Task: estimate the r²SCAN+rVV10 result for aniline adsorbed on β-Si3N4(10-10) with 4.5 NH2 and 4.5 NH per nm² (0.76 intact molecules per nm²).
Answer: r_min(H···N), hydrogen bond N–H···N with adsorbate as H donor 2.20 Å and largest change in N–H bond distance upon adsorption 0.010 Å